Computed values

- orthorhombic KCuS [Pnma]: r2SCAN+rVV10 total magnetic moment per atom 0.00 μ_B/atom